First-principles data

[r²SCAN] a-InGaZnO₄, Zn atom (bonded to 5 O; 3.94 Å from the defect) at an O vacancy (charge 0; the missing O was bonded to 2 In and 1 Zn; nearest metals In at 1.8 Å, In at 1.8 Å, Zn at 2.9 Å, Zn at 3.4 Å and Ga at 3.6 Å) (remark: not checked against measurements; a learned potential made the glass; with the core hole its sign may differ): initial-state zinc 1s core-electron binding energy minus its mean value in the film without defects = -0.26 eV, initial-state ΔBE(Zn 1s) vs. the same atom without the defect = 0.03 eV